Simulation summary

r2SCAN + Boltzmann transport run on Cu2ScSi2 (I4/mmm, #139) (remark: this method missed its lab check) finished: phonon-limited resistivity at 295 K (along a) = 9.29 μΩ cm, phonon-limited resistivity at 295 K (along c) = 10.5 μΩ cm, phonon-limited resistivity at 295 K (averaged over directions) = 9.66 μΩ cm
r2SCAN on r2SCAN+rVV10 geometries run on uncovered (111) face of copper, surface Cu atom (bonded to 9 Cu, and to Sb of the adsorbate; level with the adsorbate-free surface's top heavy atom; one of 3 alike) beside reacted SbCl3 (split into Sb (on Cu) and 3 × Cl (on Cu)), adsorbed at an areal density of 1.14/nm² (remark: other products may be lower) finished: Bader charge of Cu (ground state) = -0.08 e, Bader charge of Cu (with the core hole, counting its charge) = 0.42 e
RPBE//rev-vdW-DF2 run on dissociation of adsorbed CH2C(CH2)OH into adsorbed CH2C(CH)OH and H on Ir(111) (remark: not checked against measurements) finished: reaction energy (each species adsorbed separately) = -0.03 eV
r2SCAN+rVV10 run on amorphous HfO2 with 6.7 OH per nm², surface O atom (bonded to H and Hf, and to C of the adsorbate; donating an H bond to O; 0.4 Å below the adsorbate-free surface's top heavy atom) beside intact adsorbed butanal, coverage 0.84 per nm² (remark: one small patch, and a learned potential made the glass; a bond of the surface opens) finished: bond length O-H = 0.99 Å, bond length O-Hf = 2.34 Å, bond length O-C (to the adsorbate) = 1.45 Å, hydrogen-bond length from H to its acceptor (donated to O) = 1.69 Å
PBE0-D3(BJ) on r2SCAN+rVV10 geometries run on amorphous Si3N4, reaction Si-N + NH3 → Si-NH2 + H-N of one molecule with one Si-N bond, at one 1.8 Å bond picked for a low transition state, with the attacked Si bonded to 4 N, and the leaving N to 3 Si at angles of 114° and 115° to the bond (remark: a learned potential made the glass) finished: calculated gap of the cell at Γ (before the molecule comes) = 4.89 eV, calculated gap of the cell at Γ (with the molecule beside it, before it reacts) = 5.05 eV
CCSD(T)//ωB97X-D3(BJ) run on gas-phase dissociative ionization e⁻ + TiCl2(NMe2) → TiCl(NMe2)⁺ + Cl + 2 e⁻ (remark: not checked against measurements) finished: thermochemical threshold energy at 0 K = 11.69 eV
rev-vdW-DF2 run on clean W(110) single-crystal surface, ordered monolayer of the phosphonic acid C12H24F3O3P (R-PO(OH)2 → RPO3H* + ½ H2, R = 12,12,12-trifluorododecyl), 4.04 molecules/nm², 2 per cell (remark: this kind of calculation missed its lab check) finished: monolayer thickness (from the uncoated surface's top atom to the molecules', not counting H) = 15.9 Å
PBE0-D3(BJ)/SMD//B3LYP-D4 run on solution-phase reaction HF + SiH(OH)(SiH3)2 → SiF(OH)(SiH3)2 + H2 (solvent: water), purely implicit solvation in pure water, undissociated molecules at 1 M (remark: checked against only a few measurements; the continuum hydrates HF too weakly) finished: Gibbs energy of reaction at 25 °C = -96.2 kJ/mol
HSE06 on r2SCAN geometries run on amorphous oxide with a metal composition of In:Ga:Zn = 1:3:6, Zn atom (bonded to 4 O; 3.61 Å from the defect) at an O vacancy holding one H (charge -1; as H on metal; the missing O was bonded to 1 In and 2 Zn; nearest metals Zn at 1.8 Å, In at 2.1 Å, Zn at 2.8 Å, Zn at 2.8 Å and Zn at 3.0 Å) (remark: such values missed their lab check; a learned potential made the glass; it may ionize in a larger cell; metals trap two of the electrons, and in HSE06 such forms are almost never as stable as charge +1) finished: quadrupole coupling C_Q of ⁶⁷Zn = 15.7 MHz
r²SCAN run on HfO2:Al (Pca2₁, 6.25% cation-site substitution, 1.56% of O sites vacant for charge balance), at zero stress, single quasirandom Hf30Al2O63 supercell without domain walls, tensor axes: 1 long axis, 3 along P (P = 0 in fluorite) (remark: not checked against measurements) finished: piezoelectric constant e33 = -1.22 C/m², piezoelectric constant e31 = -2.00 C/m², piezoelectric constant e32 = -1.49 C/m², piezoelectric constant e15 = -0.36 C/m², piezoelectric constant e24 = 0.85 C/m²
r2SCAN+rVV10 run on pseudomorphic Os on monolayer h-BN, 3 monolayers finished: work function = 5.43 eV, shortest distance from the first layer to substrate N = 3.43 Å, Bader charge per atom of the first layer = -0.07 e, magnitude of the top layer's Hirshfeld spin moment per atom = 0.00 μB, top layer's d-band centre relative to the Fermi level = -2.15 eV
r2SCAN ΔSCF on r2SCAN+rVV10 geometries run on gaseous octafluorocyclobutane (C4F8), F atom (bonded to C; one of 8 alike), isolated-molecule calculation finished: core-level F 1s binding energy (from the vacuum level, calibrated to one measured line) = 694.72 eV, core-level F 1s binding-energy shift (relative to F bonded to H in gaseous HF) = 0.41 eV, initial-state part of the F 1s shift (relative to F bonded to H in gaseous HF) = 2.00 eV, final-state (screening) part of the F 1s shift (relative to F bonded to H in gaseous HF) = -1.59 eV
HSE run on interstitial F in a stack of orthorhombic Hf0.5Zr0.5O2 between TiN(111) electrodes with 5.6 more O per nm², distance to the outermost electrode plane 2.1 Å, interface 2, sheet density 6.3×10¹³ cm⁻² (remark: one site in one model; run without spin; not checked against measurements) finished: formation energy at the electrode's Fermi level (against F2 molecules) = -3.94 eV
HSE06 on r2SCAN geometries run on a-Ga2O3, O atom (bonded to 4 Ga; 2.96 Å from the defect) at interstitial H (charge -1; as a hydroxyl; nearest metals Ga at 2.4 Å, Ga at 2.4 Å, Ga at 2.5 Å, Ga at 2.8 Å and Ga at 3.2 Å) (remark: such values missed their lab check; a learned potential made the glass; metals trap two of the electrons, and in HSE06 such forms are almost never as stable as charge +1; includes a lasting rearrangement of the glass) finished: quadrupole coupling C_Q of ¹⁷O = -2.35 MHz
r2SCAN+rVV10 run on OH adsorbed on the clean α-Al2O3(0001) surface, not dissociated, surface concentration 0.73E14 cm-2 finished: net Bader charge on the adsorbate = -0.73 e, vacuum level shift on adsorption = 0.24 eV, magnitude of the adsorbate's Hirshfeld spin moment = 0.16 μB
HSE06-D3(BJ)//r2SCAN+rVV10 run on amorphous InGaZnO4 with 6.9 OH per nm², reaction O-H* + O-Zr(NMe2)3* → (O)2Zr(NMe2)2* + HNMe2 (later ligand exchange; following O-H* + Zr(NMe2)4 → O-Zr(NMe2)3* + HNMe2; the grafted Zr is bonded to one O and one OH of the surface), 1.16 nm² cell (remark: r2SCAN+rVV10 missed its lab check on barriers; a lower path may exist; may be largely strain; one patch of a glass that a learned potential made; other bonds change too; the saddle may be that of another motion) finished: reverse barrier (from the adsorbed products) = 0.78 eV, overall barrier (largest rise from any state to a later one, desorption included) = 0.89 eV
a collision-limit estimate on ωB97M(2)//PBE0-D3(BJ) run on gas-phase reaction AsMe2(OEt) → AsMe2 + OEt (remark: not checked against measurements) finished: log10 of an upper bound on the high-pressure rate constant in s⁻¹ (200 °C) = -14.2, log10 of an upper bound on the high-pressure rate constant in s⁻¹ (300 °C) = -8.3, log10 of an upper bound on the high-pressure rate constant in s⁻¹ (400 °C) = -4.2
r²SCAN run on Ag impurity at the coincidence interface of (111)-oriented Cu and (0001)-oriented Ti, 0.66 nm² of interface per solute atom, supercell with 4:3 surface cells, rotation angle 30°, in-plane strains in Ti of -0.6% and -0.6% (remark: not checked against measurements; an idealized interface, with no sites tried inside the Ti; the conductor would break within itself first) finished: free-surface segregation energy from a substitutional site in bulk Cu (negative if bound) (solute on the Ti fracture surface) = -0.55 eV
DD-r2SCAN run on diamond cubic Si (Fd-3m), Ga on Si's site next to a vacancy of Si, net spin 0 μB at charge +1 and 1 μB at charge 0 (remark: such values missed their lab check) finished: vertical emission energy if radiative (electron capture at charge +1) = 0.82 eV, vertical photoionization energy (electron release from charge 0) = 1.06 eV, vertical emission energy if radiative (hole capture at charge 0) = 0.09 eV, vertical photoionization energy (hole release from charge +1) = 0.33 eV
transition-state theory on ωB97M(2)//PBE0-D3(BJ) run on gas-phase reaction SiH3(SMe) → SiH2 + MeSH (remark: not checked against measurements; the saddle lies below the separated products) finished: log10 of the high-pressure rate constant in s⁻¹ (200 °C) = -15.2, log10 of the high-pressure rate constant in s⁻¹ (300 °C) = -10.1, log10 of the high-pressure rate constant in s⁻¹ (400 °C) = -6.6
a collision-limit estimate on PBE0-D3(BJ) with Lindemann falloff run on gas-phase reaction CHCCHCCHCHO → CHCCCCHCHO + H (remark: not checked against measurements) finished: log10 of an upper bound on the rate constant in s⁻¹ (300 °C, in 100 Pa of N2) = -12.3
LDA run on polar orthorhombic (Pca21) Hf0.5Zr0.5O2 with La on 6.25% of the cation sites and compensating vacancies on 1.56% of the O sites, (111) film at 0% biaxial strain, one quasi-random Hf15Zr15La2O63 cell, single domain, axis 1 the long one and 3 along the polarization as counted from fluorite (remark: not checked against measurements) finished: elastic constant C11 = 380 GPa, elastic constant C22 = 371 GPa, elastic constant C33 = 365 GPa, elastic constant C23 = 131 GPa, elastic constant C13 = 127 GPa, elastic constant C12 = 155 GPa
HSE06 on r2SCAN+rVV10 geometries run on P42/nmc-phase ZrO2 whose cation sites are 6.25% Gd and whose O sites are 1.56% vacant, the vacancies compensating the dopant, +3% biaxial strain relative to the polar phase's (001) plane, lowest-energy orientation for this phase, one Zr30Gd2O63 SQS cell (remark: the same calculation in r2SCAN+rVV10 missed its lab check; the tetragonal cell is distorted, and is tetragonal only on average) finished: energy relative to the polar Pca21 film = -29.7 meV per formula unit
r2SCAN+rVV10 run on clean (0001) facet of Ru, reaction TiCl4 → TiCl3* + Cl* at a full inhibitor layer of acetylacetone (enol) (bound by Hacac → C5H7O2* + ½ H2; 2.5 per nm²), less one molecule per cell,, 1.57 nm² surface unit cell (remark: not checked against measurements; from a constrained structure, not a true saddle; other bonds change too) finished: transition-state energy (relative to the separated reactants) = -2.24 eV, shift of the transition-state energy by the inhibitor (inhibited less uninhibited surface, each at its best site) = 1.08 eV
transition-state theory on ωB97M-V//r2SCAN+rVV10 run on a-SiO2 (4.1 OH/nm²), reaction aniline → NHPh* + H* (by N-H scission, opening one of the surface's Si-O bonds), in-plane cell area 1.45 nm², pressure of the gas 10 Pa (remark: r2SCAN+rVV10 missed its lab check on sticking probabilities; one patch of a glass that a learned potential made; the product can fall back, so it assumes a further step that takes 1 s; the slab has a lower form; with estimated vibrations) finished: log10 of the net rate per site in s⁻¹, ignoring competing reactions (150 °C) = -9.9, log10 of the net rate per site in s⁻¹, ignoring competing reactions (250 °C) = -10.0, log10 of the net rate per site in s⁻¹, ignoring competing reactions (350 °C) = -10.8, log10 of the net rate per site in s⁻¹, ignoring competing reactions (450 °C) = -11.3
RPBE run on TaC (Fm-3m) finished: lattice constant a = 4.496 Å; vs experimental value: a = 4.454 Å (cubic)
RPBE run on (122) twin boundary in C54-phase TiSi2, a < b < c (remark: not checked against measurements) finished: grain boundary energy = 1.244 J/m²
B3LYP-D4/C-PCM run on aqueous cleavage of the Si-O bond of Si(OH)2-O in the ring Si(OH)2O(SiH2O) (a cluster model of strained SiO2) by water, pure water, 3 explicit water molecules added, via the associative pathway (remark: this method missed its lab check) finished: Gibbs energy rise at 25 °C (between the two points that set ωB97M-V's barrier) = 16.9 kJ/mol
r²SCAN run on P substitution for Mo at the (114)[1-10] symmetric tilt GB in C11b-type MoSi2, most stable site, solute coverage of 1 atom per 0.81 nm² finished: shortest P-Si distance from the solute = 2.20 Å, shortest P-Mo distance from the solute = 2.59 Å, Bader charge of the P solute = -1.49 e, Voronoi volume of the P solute = 14.1 Å³
PBE0-D3(BJ)//ωB97X-D3(BJ) run on vapor-phase elimination of atomic I from FeI2(CO)2 to give FeI(CO)2 (remark: not checked against measurements; a ground state's spin is unsure) finished: bond dissociation energy at 0 K = 2.06 eV
r2SCAN+rVV10 run on t-phase Hf0.5Zr0.5O2 (space group P42/nmc) with 6.25 cation% Ti, -3% biaxial strain relative to the polar phase's (111) plane, lowest-energy orientation for this phase, one Hf15Zr15Ti2O64 SQS cell (remark: the tetragonal cell is distorted, and is tetragonal only on average) finished: density = 7.923 g/cm³, effective polar phonon frequency = 279 cm-1
r²SCAN run on Al3Nb(110) (I4/mmm, #139), D022 structure, 16.3 Å slab, relaxed in the 1×1 cell, cut between atomic planes 1.35 Å apart, with Al outermost on one side and Nb and Al on the other, on the side cut with Al outermost, for the Al atom 1.03 Å below the outermost atom (remark: r2SCAN probably overstates the clean faces' magnetism) finished: outward displacement from the bulk site = 0.21 Å, lateral displacement from the bulk site = 0.01 Å, Bader charge = 0.30 e, shortest Al-Nb distance = 2.717 Å